First-principles data

hexagonal La2O3 in P-3m1, F on O's site next to a vacancy of O, charge -1, spin 1, on the O site with 6 La at a mean 2.73 Å and the O site with 4 La at a mean 2.39 Å, about Cs symmetry, nucleus: La with 7 O at 2.32 to 2.75 Å, 6.62 Å from the atom with the most spin, mean of 2 alike | DFT-HSE06 (remark: hardly checked against measurements for such a metal; the orbital term is left out, and may be large; the isotropic part lacks core polarization) | A_iso(¹³⁹La) 8.21 MHz | lanthanum-139 axial hyperfine parameter b (with A∥ = a + 2b) -0.15 MHz